First-principles data

compound, symmetry, case, theory, remark, isotropic hyperfine parameter a(⁶⁹Ga) [MHz], "b(⁶⁹Ga) (axial hf term, A∥ = a + 2b) [MHz]"
monoclinic Ga₂O₃, -, "platinum substituting for gallium, charge 0, spin 1/2, on the Ga site with 6 O at a mean 2.00 Å, about C1 symmetry, nucleus: Ga with 6 O at 1.93 to 2.13 Å, 3.13 Å from the atom with the most spin", PBEsol on HSE06 geometries, the isotropic part lacks core polarization, -16.5, 0.23
alpha-GaN, -, "defect pair of zinc substituting for gallium and manganese substituting for gallium, charge 0, spin 3/2, about Cs symmetry, nucleus: Ga with 4 N at 1.93 to 1.97 Å, 3.17 Å from the atom with the most spin, mean of 2 alike", PBEsol on HSE06 geometries, the isotropic part lacks core polarization, 36.6, 2.45
zincblende GaP, -, "gold substituting for gallium, charge -1, spin 1/2, about Cs symmetry, nucleus: Ga with 4 P at 2.32 to 2.37 Å, 5.95 Å from the atom with the most spin", HSE06, the isotropic part lacks core polarization, 36.5, 4.12
zincblende GaAs, F-43m, "zirconium substituting for gallium, charge 0, spin 1/2, about D2 symmetry, nucleus: Ga with 4 As at 2.44 to 2.46 Å, 4.06 Å from the atom with the most spin, mean of 4 alike", DD-PBE0 on HSE06 geometries, the isotropic part lacks core polarization, 158, 3.04
InGaZnO4, P2/m, "W on In's site next to Zn on Ga's site, Ga and Zn ordered in rows, charge 0, spin 1, on the In site with 6 O at a mean 2.19 Å, about Cs symmetry, nucleus: Ga with 5 O at 1.86 to 2.16 Å, 3.6 Å from the atom with the most spin", DD-PBE0 on HSE06 geometries, "sensitive to the k-mesh; rough, as it's sensitive to the k-mesh; the isotropic part lacks core polarization", 12.3, 0.64